Computed values

layered Li2MnO3 [C2/m], P substituting for O (site 2 of 2), 1 in 18 by DFT-r2SCAN -> substitution energy 6.93 eV
Ba3SrSi8 [C2/m], In substituting for Si (site 3 of 4), 1 in 24 by PBE+D3 (remark: doubtful: it includes the strain energy of another functional's geometry) -> substitution energy 0.28 eV
MgHg2Zn3S6 [Cm], Cu-on-Zn substitution (CuZn) (site 3 of 3), substituted fraction x = 1/6 by MACE-MPA-0 (machine-learned potential) -> substitution energy 1.45 eV
Föppl-structure LiO, S-on-O substitution (SO), substituted fraction x = 1/16 by revTPSS (remark: doubtful: it includes the strain energy of another functional's geometry) -> substitution energy 1.66 eV
Ga3AlP4 [P-4m2], Si substituting for P (next to 4 Ga), 1 in 16 by DFT-PBEsol -> substitution energy 1.74 eV
Zr2W2C3 [R3m], Fe-on-W substitution (FeW) (site 1 of 2), substituted fraction x = 1/8 by PET-OMat-S (machine-learned potential) -> substitution energy 0.89 eV
SiO2 [P1], Ga substituting for Si (site 1 of 4), 1 in 8 by DFT-r2SCAN (remark: doubtful: it includes the strain energy of another functional's geometry) -> substitution energy 6.04 eV
PtHgIn [P3m1], Ge substituting for In (site 3 of 3), 1 in 12 by PET-MAD-S 1.6 (machine-learned potential) -> substitution energy 0.54 eV
W3MoS5Se3 [Cm], As-on-Se substitution (AsSe) (site 1 of 3), substituted fraction x = 1/6 by PBE+D3(BJ) -> substitution energy 1.46 eV
CuAlCr4S8 [I-4m2], Br-on-S substitution (BrS) (next to 3 Cr and 1 Cu), substituted fraction x = 1/16 by DFT (LDA) (remark: doubtful: it includes the strain energy of another functional's geometry) -> substitution energy 0.45 eV
HfTi2N3 [P2/m], S substituting for N (site 4 of 4), 1 in 12 by r²SCAN+rVV10 -> substitution energy 2.89 eV
HfZr3O8 [Amm2], Ti substituting for Zr (site 2 of 2), 1 in 6 by DFT-r2SCAN (remark: doubtful) -> substitution energy 1.42 eV